Computed values

HSE06 on r2SCAN geometries run on a-In-Zn-O (cation ratio In:Zn = 1:2), In atom (bonded to 6 O; 3.61 Å from the defect) at an O vacancy with two H 4.1 and 4.2 Å away (charge 0; as two H on metals; the missing O was bonded to 4 In; the metals nearest to the vacant site are In at 2.3 Å, In at 2.6 Å, In at 2.6 Å, In at 2.8 Å and Zn at 3.0 Å) (remark: such values missed their lab check, which had only other elements; a learned potential made the glass) finished: quadrupole coupling C_Q of ¹¹⁵In = -235 MHz